With HSE06 at r²SCAN's lattice, we obtain for B on Al's site next to Hf on Al's site in wurtzite AlN in P63mc (charge +1, C1 symmetry) an average distance between the defect B atom and 4 neighboring N atoms of 1.664 Å.